rMS-RPBEl gives rhombohedral Al1 F6 Ni1 in R-3 (on the lattice of CrNiF6) a total magnetic moment per atom of 0.12 μB per atom.

GAM gives rhombohedral Mn1 Ni2 Zn4 in R-3m a total magnetic moment per atom of 0.66 μB per atom.